Task: estimate the r2SCAN+rVV10 result for methoxo(methyl)bis(methylcyclopentadienyl)hafnium adsorbed on clean (0001) surface of ruthenium (1.01 nm² surface unit cell) (remark: crowded by its periodic images; the adsorbed molecule has a nearly broken bond).
Answer: shortest Hf–Ru distance between the molecule and the surface (Hf in the molecule, Ru in the surface) 2.86 angstrom, shortest C–Ru distance between the molecule and the surface (C in the molecule, Ru in the surface) 2.14 angstrom, shortest H–Ru distance between the molecule and the surface (H in the molecule, Ru in the surface) 1.84 angstrom, relative lengthening of the molecule's most elongated Hf-C bond upon adsorption 27 % and net molecular charge in the adsorbed state (Bader partitioning) -0.10 e

Q: What does scalar-relativistic MP2 give for an isolated pair of neutral Mo and Ir atoms (lowest electronic state found, relative to the separate atoms) (remark: not checked against measurements; lacks spin-orbit coupling, which matters here; far from CCSD(T), as second order isn't enough)?
A: The energy relative to the separated atoms at R = 1.5 Å is 11.44 eV, the energy relative to the separated atoms at R = 1.6 Å is 3.201 eV, the energy relative to the separated atoms at R = 1.8 Å is -3.819 eV and the energy relative to the separated atoms at R = 2 Å is -5.109 eV.